Computed values

Within RPBE//rev-vdW-DF2, the reaction CH3OH* → CH3* + OH* on Rh(111) precovered with 2.5 Me-amd per nm² (1.57 nm² cell, Me-amd: N,N'-dimethylacetamidinate) (remark: not checked against measurements) is found to have a reaction energy with each species adsorbed separately of 0.50 eV.
Within HSE06 on r²SCAN geometries, a Zn atom (bonded to 4 O; 3.68 Å from the defect) at interstitial H (charge +1; as a hydroxyl; nearest metals Zn at 2.4 Å, In at 2.5 Å, Zn at 2.7 Å, In at 2.8 Å and Ga at 2.8 Å) in amorphous In-Ga-Zn oxide (In:Ga:Zn = 3:1:2) (remark: such values missed their lab check; a learned potential made the glass) is found to have a ⁶⁷Zn NMR quadrupolar coupling parameter C_Q of -15.8 MHz.
Within HSE06 on r²SCAN+rVV10 geometries, h-BN-like Al0.75Sc0.25N with 6.25% Zr and 2.08% compensating vacancies on the cation sublattice, constrained to be planar (-3% biaxial strain relative to the wurtzite phase's (0001) plane, one Al32Sc12Zr3N48 SQS cell) (remark: not checked against measurements) is found to have a highest occupied level with respect to that of the wurtzite film, using the anions for alignment of 0.39 eV and a ΔE_c (conduction-band edge minus that of the wurtzite film, anion-referenced) of -0.16 eV.
adsorbed MoCl5 on the hydroxylated (001) surface of monoclinic HfO2, with 7.6 bridging OH groups per nm² (coverage 0.95 × 10¹⁴ cm⁻², molecular state) was studied in RPBE-D3//r²SCAN+rVV10 (remark: not checked against measurements; at best metastable, as a reacted form is lower in r2SCAN+rVV10), where its adsorption energy, defined as E(adsorbate/surface) − E(surface) − E(free adsorbate) equals -1.48 eV.
A Ga atom (neighbours O at 1.84, 1.85 and 1.97 Å; nearest metal In at 2.99 Å; 2.13 Å from the defect) with the most spin in its sphere at an O vacancy with one H 3.1 Å away (charge 0; as a hydroxyl; the missing O was bonded to 1 In and 2 Ga; the metals nearest to the vacant site are Ga at 1.5 Å, Ga at 1.5 Å, Ga at 3.0 Å, In at 3.0 Å and In at 3.4 Å) in amorphous In-Ga oxide (In:Ga = 1:5) was studied in LAK on r²SCAN geometries (remark: not checked against measurements; a learned potential made the glass; the isotropic part lacks core polarization; this form is never the stable one in HSE06), where its Ga-69 isotropic HFCC equals 3954 MHz, its ⁶⁹Ga principal hyperfine coupling (smallest in magnitude) equals 3861 MHz, its intermediate-magnitude principal value of the ⁶⁹Ga hyperfine tensor equals 3864 MHz and its ⁶⁹Ga hyperfine tensor eigenvalue of greatest magnitude equals 4136 MHz.
the gas-phase reaction between PtCl2(CO)2 and GeH3 yielding PtCl(CO)2 and GeH3Cl by abstraction was studied in r²SCAN-D4//ωB97X-D3(BJ) (remark: the same calculation in ωB97M-V missed its lab check on transition metals' reaction enthalpies; strong spin-orbit coupling is left out), where its H(products) − H(reactants) at 298 K equals -77.4 kJ/mol.
A Zn atom (neighbours O at 1.97, 2.07, 2.08 and 2.22 Å; H at 1.65 Å; nearest metal Zn at 2.97 Å; 1.65 Å from the defect) at interstitial H (charge -1; as H on metal; nearest metals Zn at 1.7 Å, Zn at 1.8 Å, Ga at 3.0 Å, Ga at 3.1 Å and Ga at 3.1 Å) in gallium zinc oxide (amorphous, 1 Ga per 1 Zn) was studied in DFT-r2SCAN (remark: such values missed their lab check; a learned potential made the glass; usually not the lowest form at this charge), where its ⁶⁷Zn NMR quadrupolar coupling parameter C_Q equals -24.1 MHz and its EFG tensor asymmetry equals 0.69.
Within DFT-r2SCAN, hexagonal AlTi2C (P63/mmc, no. 194) (MAX phase, [-12-10] shear in the (10-10) plane with the other five stress components relaxed) is found to have an interatomic distance of the Al-Al neighbours stretched most by the load at 17.5% strain in shear of 3.344 Å, an interatomic distance of the Al-Al neighbours stretched most by the load at 21% strain in shear of 3.408 Å, an interatomic distance of the Al-Al neighbours stretched most by the load at 22.8% strain in shear of 3.439 Å and an interatomic distance of the Al-Al neighbours stretched most by the load at 24.5% strain in shear of 3.469 Å.
Within HSE06 on r²SCAN geometries, an O atom (bonded to 3 In; 2.47 Å from the defect) at an O vacancy holding two H (charge 0; as two H on metals; the missing O was bonded to 1 In, 2 Ga and 1 Zn; nearest metals Ga at 1.7 Å, Zn at 1.8 Å, In at 2.2 Å, Ga at 3.1 Å and In at 3.7 Å) in amorphous In-Ga-Zn-O (In:Ga:Zn = 2:1:1) (remark: such values missed their lab check; a learned potential made the glass) is found to have a ¹⁷O C_Q of 5.81 MHz.
The Cu-Al pair (Cu_i–Al_Si) in alpha-quartz SiO2 (P3221, no. 154) (minimum-energy configuration at every charge state) was studied in DFT-r2SCAN (remark: the supercell may bias an open shell's anisotropy; not checked against measurements), where its lowest principal value of the elastic dipole tensor for q = +1, E_F = E_VBM (positive = expansive) equals -0.9 eV, its elastic dipole tensor, middle principal component, q = +1, E_F at VBM, positive if the defect expands the lattice equals 2.8 eV and its largest principal elastic dipole component, q = +1, Fermi level referenced to and set at the VBM (positive sign for lattice dilation) equals 7.1 eV.
The etch step (*C)3CH + HCl(g) → (*C)3CCl + H2(g) (HCl replacing H) on H-saturated diamond(111) with every topmost C atom capped by one H (in-plane cell area of 0.88 nm²) was studied in r²SCAN+rVV10 (remark: its k-points omit Γ, so the gap may be too wide), where its energy of the highest occupied state of the initial slab, referenced to vacuum equals -3.98 eV, its pre-reaction lowest unoccupied energy level of the slab with respect to vacuum equals -0.59 eV, its highest occupied energy level of the slab relative to vacuum after the reaction step and removal of any gaseous product equals -4.43 eV and its lowest unoccupied eigenvalue of the reacted slab, referenced to the vacuum level, with no gas-phase products present equals -0.96 eV.
Within rev-vdW-DF2, the band of the symmetric Ru-C stretch of CH2 bonded to C and three Ru (mixed with the skeletal bend at Ru bonded to C and 9 Ru; one mode per cell) at the reacting site before the step ZnEt* → Zn* + Et* (earlier: ZnEt2 dissociates at its bond to Et) on bare Ru(0001) surface (simulation cell of 1.0 nm²) is found to have a mean bond distance of the stretching bonds of 2.210 Å.
An O atom (bonded to 2 In and 1 Ga; to 3 In and 1 Ga without the defect; 3.94 Å from the defect) at interstitial H (charge -1; as H on metal; nearest metals In at 1.7 Å, In at 2.1 Å, In at 2.9 Å, Ga at 3.0 Å and In at 3.6 Å) in indium gallium oxide (amorphous, 3 In per 1 Ga) was studied in DFT-r2SCAN (remark: such values missed their lab check; a learned potential made the glass; usually not the lowest form at this charge; includes a lasting rearrangement of the glass), where its ¹⁷O C_Q equals 5.70 MHz and its EFG tensor asymmetry equals 0.23.
Within PBEsol ΔSCF on r²SCAN+rVV10 geometries, a C atom (in C2H5Zn; bonded to 2 H, C and Zn) of the adsorbed product of the step N-H* + ZnEt2 → N-ZnEt* + C2H6 on AlN(10-10) with one NH2 on each surface Al atom and one H on each surface N atom (adsorbed at a surface density of 1.08 × 10¹⁴ per cm²) (remark: not checked against measurements; the product may have lower forms) is found to have a ΔE_B(C 1s) vs. C bonded to 2 H, C and Zn in the free ZnEt2 molecule of -1.50 eV.
Sc(N(CH3)2)3 adsorbed on Al/Sc-terminated Al3Sc(111) precovered with 5.4 C2H5 per nm² (2.03 nm² cell) was studied in rev-vdW-DF2, where its net Bader charge of the adsorbate equals 0.02 e, its adsorption-induced work function change equals 0.27 eV and its highest adsorbate normal-mode frequency (harmonic approximation) equals 2982 1/cm.
N_i below the Mo/Si-terminated tetragonal MoSi2(110) surface (subsurface interstitial) (most stable subsurface site at depths of 2.15 to 4.3 Å, 1.9 N per nm²) was studied in rev-vdW-DF2, where its signed vertical distance of N above the clean slab's top atoms equals -2.75 Å, its distance between N and the closest Si atom equals 1.78 Å, its distance between N and the closest Mo atom equals 1.97 Å and its atoms-in-molecules (AIM) charge of nitrogen equals -1.91 e.
Within DFT-r2SCAN, an In atom (bonded to 6 O; 3.20 Å from the defect) at an O vacancy (charge +2; the missing O was bonded to 3 In; nearest metals In at 2.3 Å, In at 2.4 Å, In at 2.4 Å, In at 3.2 Å and In at 3.5 Å) in indium zinc oxide (amorphous, 5 In per 1 Zn) (remark: such values missed their lab check, which had only other elements; a learned potential made the glass) is found to have a ¹¹⁵In NMR quadrupolar coupling parameter C_Q of -109 MHz and an EFG tensor asymmetry of 0.39.
Within RPBE ΔSCF on r²SCAN+rVV10 geometries, a C atom (bonded to 3 H and C) of intact adsorbed (1,5-cyclooctadiene)(ethylcyclopentadienyl)iridium on (111) surface of iridium with 25% of its fcc hollows occupied by oxygen in a 2×2 superstructure (adsorbed at a surface density of 0.98 × 10¹⁴ per cm²) (remark: its lab check passed, but had no case like this; the hole is probably overscreened in this small cell) is found to have a C 1s binding energy (referenced to the Fermi level, calibrated to one measured line) of 285.07 eV.
The H-Al pair (H_i–Al_Y) in bixbyite Y2O3 (charge +2, spin 1/2, on the Y site with 6 O at a mean 2.28 Å, about C1 symmetry, nucleus: O with 1 Al at 1.82 Å and 3 Y at 2.38 to 2.60 Å, 2.93 Å from the atom with the most spin) was studied in r²SCAN on HSE06 geometries, where its ¹⁷O quadrupole coupling constant equals -2.35 MHz and its net unpaired spin inside the atomic Voronoi polyhedron equals 0.050 electrons.
Within DFT-r2SCAN, the H-Hf pair (H_i–Hf_La) in hexagonal La2O3 (q = +2, 4-fold coordinated O site, host O–La bond lengths 2.37–2.45 Å) is found to have an atoms-in-molecules (AIM) charge of one oxygen atom 3.2 Å from the defect's center of -1.41 e, an atoms-in-molecules (AIM) charge of one oxygen atom 3.3 Å from the defect's center of -1.35 e, an atoms-in-molecules (AIM) charge of one lanthanum atom 3.5 Å from the defect's center of 2.09 e, an atoms-in-molecules (AIM) charge of one oxygen atom 3.5 Å from the defect's center of -1.37 e, an atoms-in-molecules (AIM) charge of one lanthanum atom 3.8 Å from the defect's center of 2.11 e and an atoms-in-molecules (AIM) charge of one oxygen atom 3.8 Å from the defect's center of -1.37 e.
the gas-phase protolysis Pt(CH3)(NH2)2Cp + NH3 → Pt(NH2)3Cp + CH4 was studied in PBE0-D3(BJ)//ωB97X-D3(BJ) (remark: the same calculation in ωB97M-V missed its lab check on activation energies), where its enthalpy of activation at 298 K (singlet pathway, from separated reactants) equals 155.9 kJ/mol.
Within r²SCAN with semicore states, an O atom (bonded to 3 In and 1 Zn at 2.10 to 2.34 Å) in indium zinc oxide (amorphous, 1 In per 1 Zn) (melt-quench model no. 7, without defects) (remark: such values missed their lab check; a learned potential made the glass) is found to have a ¹⁷O C_Q of -3.28 MHz.
Within rev-vdW-DF2, SiH2I2 on the Si-terminated RhSi(011) surface (MnP type, axes b < a < c) with a precoverage of 12.6 Si per nm² (A = 1.58 nm²) (remark: this method missed its lab check on clean surfaces; an adsorbed state may be short-lived; it may split as it lands; the search may have missed a lower arrangement of the layer; it binds differently on the clean surface) is found to have a coverage-induced change in adsorption energy from the clean surface (positive if weaker) of 0.13 eV.
Within r²SCAN ΔSCF, an In atom (with a share of the trapped electrons; neighbours O at 2.08, 2.23, 2.29 and 2.34 Å; nearest metal In at 2.87 Å; 2.04 Å from the defect) at an O vacancy holding one H (charge -1; as H on metal; the missing O was bonded to 4 In; nearest metals In at 2.0 Å, In at 2.1 Å, In at 2.3 Å, In at 2.4 Å and In at 3.8 Å) in indium gallium oxide (amorphous, 1 In per 1 Ga) (remark: not checked against measurements; a learned potential made the glass; it may ionize in a larger cell; metals trap two of the electrons, and in HSE06 such forms are almost never as stable as charge +1; without the cell's charged background, about 0.2 eV higher per unit of positive charge) is found to have an In 3d core-level binding energy shift relative to the In average in the defect-free film of -0.89 eV.
substitutional As on the Ti site 1.3 Å below the Si-terminated C49-TiSi2(021) surface (a < c < b axis convention, As leaves the site on relaxation) was studied in r²SCAN+rVV10 on rescaled rev-vdW-DF2 geometries (remark: the same calculation in rev-vdW-DF2 missed its lab check on pure metals; the real surface would probably be partly covered by its own adatoms; metastable, as the impurity lies lower away from the site; reference state: metastable, as a structure with a displaced host atom lies lower), where its segregation energy relative to the equivalent site 4.5 Å below the surface (negative if this site is favored) equals -2.19 eV.
Within DFT-r2SCAN, N_O-H complex near the a-Al2O3/a-InGaZnO4 interface (6.6 Å from interface 2 on the amorphous InGaZnO4 side) (remark: one site in one model; includes a wider rearrangement of the stack; its depth differs with its charge; not checked against measurements) is found to have a detachment energy of hydrogen as a free atom, with the charge state staying at +1 of 4.12 eV.
W incorporated on the In sublattice in rhombohedral GaInZnO4 (R3m, no. 160) (ordered cell, q = +3, no phonon-electron scattering, isotropic average) was studied in r²SCAN + T-matrix and Boltzmann transport (remark: this method missed its lab check on dopants that give free carriers; the defect's scattering is probably a little low; the change in the bonds probably reaches beyond the atoms calculated; the real, disordered material conducts heat much less well), where its critical defect concentration for a 50% drop in κ_L at 300 K equals 2.4e+20 cm⁻³.
SiH3SiH2 adsorbed on Si-terminated IrSi(011) (axes b < a < c) precovered with 5.1 F per nm² (1.57 nm² cell) was studied in rev-vdW-DF2 (remark: a bond is so stretched that an adsorbate may be little more than its pieces), where its shortest Si–Ir bond length between adsorbate and surface equals 2.36 Å, its shortest H–Ir bond length between adsorbate and surface equals 1.64 Å, its d_max(Si-H) within the adsorbate equals 1.75 Å and its d_Si–Si of the adsorbed species equals 2.34 Å.
Within TASK on r²SCAN geometries, heavily doped InAs (F-43m) with 3.12% substitution of As by Sn ([Sn] = 5.6×10²⁰ cm⁻³) (without spin-orbit coupling, r2SCAN+rVV10 cell size and shape kept as before doping, periodically spaced neutral dopants) (remark: the same calculation in HSE06 missed its lab check) is found to have a calculated doping-induced band gap change between the host-like band edges of -0.124 eV.
Within ωB97M-V/C-PCM//B3LYP-D4, the reaction in water in which H2O2 oxidizes the Si–H bond of Si(SiH3)3–H (a molecular model of silicon) (1 M etchant, +4 explicit H2O, multi-step oxidation) (remark: this method missed its lab check) is found to have a ΔG(separated reactants → reactant complex) at 25 °C of 38.8 kJ/mol, a Gibbs free energy of the first transition state (Si-O bond formation and H transfer) relative to the separated reactants at 25 °C of 118.3 kJ/mol, a ΔG(INT) vs. separated reactants (adduct, 25 °C) of 114.7 kJ/mol, a free energy of the second transition state (formation of the H-O bond with cleavage of the Si-H and O-O bonds) with respect to the isolated reactants at 25 °C of 148.5 kJ/mol and a free energy of the product complex with respect to the isolated reactants at 25 °C of -372.2 kJ/mol.
Within DFT-HSE06, As vacancy close to the In0.5Ga0.5As(110)/Al2O3 interface (interface 1 (Al2O3 on the upper (110) face of In0.5Ga0.5As), 3.1 Å into In0.5Ga0.5As, bonded to 2 Ga + 2 In) (remark: one site in one model; a metastable level; this method missed its lab check; includes rebonding) is found to have a vertical charge transition level above the In0.5Ga0.5As VBM (charge +3 → +2) of 0.65 eV, a reorganization energy in the final charge state, q = +3 → +2 of 0.64 eV, a vertical charge transition level above the In0.5Ga0.5As VBM (charge +2 → +3) of -0.45 eV, a reorganization energy in the final charge state, q = +2 → +3 of 0.46 eV and a mass-weighted atomic displacement on charge capture or emission, ΔQ (+3/+2) of 8.6 amu^½ Å.
The F-Be pair (F_C–Be_Si) in 4H-SiC (P63mc, no. 186) (4H polytype, charge +1, on the C site with 4 Si at 1.89 Å and the Si site with 4 C at 1.89 to 1.90 Å, atom: F with 2 Si at 1.91 to 1.92 Å, part of the defect) was studied in DFT-r2SCAN, where its ground-state Bader charge of F equals -0.94 e.